First-principles data

When hexagonal TiAgIn (space group P6_3/mmc) is calculated with r2SCAN meta-GGA, the average DOS within approximately ±0.2 eV of the Fermi level is 0.898 states/eV per atom, the direction-averaged ρλ is 10.81 10⁻¹⁶ Ω m², the in-plane ρλ product is 24.74 10⁻¹⁶ Ω m² and the ρ0 × λ (∥ c) is 5.083 10⁻¹⁶ Ω m².

We ran PET-OMat-S (machine-learned potential) on rhombohedral NiSiO3 (space group R3c) and found that its elastic stiffness constant C44 is 113.3 GPa, its Poisson's ratio from the Hill-averaged bulk and shear moduli is 0.259, its longitudinal wave speed cL in a polycrystal is 8.727 km s⁻¹, its polycrystalline transverse sound velocity is 4.979 km s⁻¹ and its θD from elastic constants is 801.8 K.